Computed values

Formula, System, Theory, Remark, Substitutional oxygen energy relative to the most stable oxygen state there [eV], "Relative energy of interstitial O, referenced to the most stable O state there [eV]"
O diffusion along the coincidence interface of Mo(110) with two sheets of graphene, "16:22 coincidence cell, 6.2° rotation, graphene strained -0.1% and -2.6%", RPBE+D4, the same calculation in r2SCAN missed its lab check; an idealized interface; its electronic state is unsure; its dispersion energy is unsure, 1.47, 0.00
O diffusion along the coincidence-site-lattice interface between Cu(111) and β-Si3N4(0001), "9:1 coincidence cell, rotation angle 0°, Si3N4 strained by -0.3% and -0.3%", RPBE, the same calculation in r2SCAN missed its lab check; an idealized interface, 0.24, 0.00
intergranular diffusion of O in fcc Ir along the (321)[-111] symmetric tilt CSL boundary (Σ7), -, DFT-PBEsol, the same calculation in r2SCAN missed its lab check, 0.00, 0.27